r2SCAN meta-GGA gives CrRh2Te4 (110) (C2/m, #12) (film 7.5 angstroms in thickness) a density of states within about 0.2 eV of the Fermi energy of 0.341 states/eV per atom, a spin polarisation of the electronic states near the Fermi level of 52.97 % and a max. atomic spin moment m_s of 3.659 Bohr magnetons.
DFT (PBEsol) gives Y3Ru2Zn (110) (P4/mmm, #123) (film 7.2 angstroms in thickness) a density of states within about 0.2 eV of the Fermi energy of 0.964 states/eV per atom.